thermal ALD of PtSi on Si-terminated PtSi(011) (axes b < a < c) from Pt(CH3)2(cod), then SiH3Cl, doses: 10 Pa for 2 s then 100 Pa for 10 s, with 5 s purges, cod: 1,5-cyclooctadiene
functional: a mean-field microkinetic model on RPBE//rev-vdW-DF2 (worse than guessing on published processes)
remark: this model missed its lab check; growth from the precursor alone may be false; the model has no sink for the precursor's carbon, so any that stays limits growth; some by-products' volatility is assumed; saturation is unsure, as dense layers rebuild the surface; no growth of PtSi, with solid C favoured; that may be false, as this functional puts deposition too far uphill; not yet steady
net Pt deposition per ALD cycle at 200 °C: 0.00 atoms/nm²
net Si deposition per ALD cycle at 200 °C: 0.00 atoms/nm²
net Pt deposition per ALD cycle at 300 °C: 0.0059 atoms/nm²
net Si deposition per ALD cycle at 300 °C: 0.0059 atoms/nm²